DFT results

DFT (r2SCAN) gives the (118) surface of Fe4Co in I4/mmm a work function φ of 4.01 eV.
DFT (r2SCAN) predicts that the (111) surface of Cu3Au-type NiPt3 has a work function φ of 5.28 eV.
DFT (LDA) gives the (021) surface of ScGe2 in Cmcm a work function φ of 4.79 eV.
DFT (r2SCAN) gives the (021) surface of ZrGeSi in Cmcm a work function φ of 4.71 eV.